{"formula": "Zn2Mn10C5 (001)", "sg": "No. 12", "xc": "r²SCAN", "surface energy per unit area [J/m^2]": 1.64}
{"formula": "OsAs2Se", "sg": "No. 14", "xc": "HSE", "Eg^HSE06 [eV]": 0.38}